Computed values

Calculations on RhPd8Cu2 (C2/m) with r²SCAN yield a distance between the nearest rhodium and palladium atoms of 2.66 Å, a distance between the nearest palladium and copper atoms of 2.68 Å and a shortest Pd–Pd distance of 2.70 Å.
Calculations on NaCaAsO₄ (Pnma, orthorhombic) with r2SCAN shifted to the HSE06 gap yield a direct absorption onset at α = 1 μm⁻¹ of 6.16 eV, a calculated absorption onset relative to the band gap of 0.45 eV, a direct absorption onset at α = 10 μm⁻¹ of 6.76 eV, an α at 589 nm (direct transitions only) of 0.00 per μm and an ideal solar cell efficiency for a 0.5 μm thick absorber with direct absorption only of 0.0 %.
Calculations on the Ba-Pd-Al compound Ba₃Pd₄Al₄ (Cmcm, orthorhombic) with r²SCAN yield a distance between the nearest palladium and aluminum atoms of 2.50 Å and a distance between the nearest barium and palladium atoms of 3.35 Å.
With r2SCAN+rVV10, we obtain for C₁₈H₃₀Cl₂O₂P₂PtS₂ (P1̄, triclinic) a Bader volume averaged over Cl sites of 29.7 Å^3.